| Formula | Symmetry | System | Theory | Remark | Result |
|---|---|---|---|---|---|
| Mo | #229 | surface step with line direction [001] on the (110) plane, unreconstructed, one layer high, from the vicinal (210) surface with terraces 6.6 Å wide | r2SCAN+rVV10 on rescaled PBEsol geometries | this method missed its lab check | step formation energy E_step per unit cell along the step 732 meV; step energy per unit length 232.4 meV/Å |
| isolated neutral He–Sr diatomic system | - | lowest electronic state found, relative to the separate atoms | scalar-relativistic LDA | not checked against measurements | interatomic potential at 1.3 Å 8.294 eV; interatomic potential at 1.4 Å 5.765 eV; interatomic potential at 1.5 Å 4.009 eV; interatomic potential at 1.6 Å 2.802 eV; interatomic potential at 1.8 Å 1.427 eV; interatomic potential at 2 Å 0.802 eV |
| SiCl3_ads → SiCl2_ads + Cl_ads on silicon-terminated TaSi2(10-12) | - | - | optB88-vdW//rev-vdW-DF2 | not checked against measurements | reaction energy for separately adsorbed reactants and products -0.20 eV |
| clean α-Al2O3(0001) surface | - | ordered monolayer of the amine C6H7N (R-NH2 → RNH2*, R = phenyl) | optB88-vdW on rev-vdW-DF2 geometries | this kind of calculation missed its lab check | packing density with the lowest energy per molecule among 2.56, 3.41 and 5.11 3.41 molecules/nm² |
| β-Si3N4(0001) with 6.0 NH2 and 6.0 NH per nm² | - | N atom (in NH; bonded to H, and to N and Si of the surface) of reacted NH (turned into H3N2 (with NH2 from the slab, on Si)), coverage 0.67 per nm² | PBEsol ΔSCF on r2SCAN+rVV10 geometries | not checked against measurements; other products may be lower | N 1s binding energy shift relative to N bonded to 3 H in gas-phase NH3 -2.76 eV |
| low quartz (SiO2) | - | Au atom occupying a Si lattice site, charge 0, spin 1/2, about C1 symmetry, nucleus: Si with 4 O at 1.60 to 1.65 Å, 4.81 Å from the atom with the most spin | DD-PBE0 on HSE06 geometries | the isotropic part lacks core polarization | ²⁹Si Fermi contact term 18.3 MHz; ²⁹Si anisotropic HFCC A_aniso (A∥ = A_iso + 2A_aniso) -0.33 MHz |
| amorphous In-Ga-Zn-O (In:Ga:Zn = 1:3:2) | - | O atom (bonded to 1 In, 2 Ga and 1 Zn; to 1 In and 2 Ga without the defect; 2.27 Å from the defect) at an O vacancy (charge +2; the missing O was bonded to 1 In, 1 Ga and 1 Zn; nearest metals Zn at 2.4 Å, In at 2.5 Å, Ga at 2.8 Å, Zn at 3.1 Å and Zn at 3.3 Å) | r2SCAN | not checked against measurements; a learned potential made the glass; without the cell's charged background, about 0.2 eV higher per unit of positive charge; with the core hole its sign may differ | ΔE_B(O 1s, initial state) with respect to the pristine-film O average 0.89 eV; initial-state ΔBE(O 1s) vs. the same atom without the defect 0.62 eV |
| m-HfO2 | - | Br atom occupying an O lattice site, in its lowest form at each charge | r2SCAN | not checked against measurements | (3+/+) defect level above the top of the valence band 0.16 eV; d(E_T − E_V)/dp, +3/+1 level -17 meV/GPa; d(E_C − E_T)/dp, +3/+1 level 23 meV/GPa |
| low-density amorphous InGaZnO4 (4.75 g/cm³) | - | O atom (bonded to 2 In and 1 Ga; 3.98 Å from the defect) at interstitial H (charge +1; as a hydroxyl; nearest metals Zn at 2.4 Å, Ga at 2.5 Å, Ga at 2.6 Å, In at 2.8 Å and In at 3.0 Å) | LAK on r2SCAN geometries | such values missed their lab check; a learned potential made the glass; includes a lasting rearrangement of the glass | oxygen-17 quadrupolar coupling C_Q -4.73 MHz |
| Al diffusion along the Σ17 (410)[001] symmetric tilt grain boundary in fcc Cu | - | - | PBEsol | the same calculation in r2SCAN missed its lab check | migration energy of the substitutional aluminum–copper vacancy complex along [001] 0.74 eV; migration activation energy E_m of interstitial(cy) Al parallel to [001] 0.48 eV |
| gas-phase dissociative electron attachment e⁻ + GaMe2(O2CH) → GaMe2 + O2CH⁻ | - | - | PBE0-D3(BJ)//ωB97X-D3(BJ) | not checked against measurements | thermochemical threshold E_th(0 K) 1.54 eV |
| amorphous In-Ga-Zn oxide (In:Ga:Zn = 5:1:3) | - | O atom (neighbours Zn at 1.91 Å (which has 4 O), In at 2.10 Å (5 O), Zn at 2.19 Å (5 O), In at 2.34 Å (6 O)), defect-free, quenched sample 4, 1 eV broadening, energy scale calibrated to ZnO's measured peak | r2SCAN with half a core hole | such values missed their lab check; a learned potential made the glass | onset energy of the oxygen K-edge NEXAFS spectrum at the 0.25 Mb level 531.20 eV; intensity-weighted mean energy of the O K-edge absorption (528–548 eV) 538.64 eV; O K-edge XAS peak position (1st of 4 peaks) 534.8 eV; energy of the 2nd of 4 maxima in the oxygen K-edge X-ray absorption spectrum 539.2 eV; energy position of peak 3 of 4 in the O K-edge absorption spectrum 541.6 eV; energy of the 4th of 4 peaks in the oxygen K-edge X-ray absorption spectrum 543.4 eV |
| zinc-blende GeSi | F-43m | Ce on Si's site | r2SCAN | - | shortest Ce–Ge bond length, q = +1 2.72 Å; off-centre displacement of the Ce atom at charge +1 1.15 Å; shortest Ce–Ge bond length, q = -1 2.78 Å; off-centre displacement of the Ce atom at charge -1 1.14 Å |
| Si-doped monoclinic ZrO2 (P21/c) with 12.5% of the cations substituted and the dopants clustered on neighboring sites | - | stress-free, Zr28Si4O64 cell | LDA | not checked against measurements | average ion-clamped dielectric constant ε_∞ 5.04 |
| Cu on free-standing pristine 1L h-BN under +6% biaxial strain (tensile) | - | - | HSE06+rVV10 on r2SCAN+rVV10 geometries | not checked against measurements | barrier to cross the sheet from its landing position 3.98 eV |
| gas-phase dissociation SiH2(tBu)⁺ → SiH2⁺ + tBu | - | - | ωB97M-V//ωB97X-D3(BJ) | not checked against measurements | 0 K dissociation energy 4.54 eV |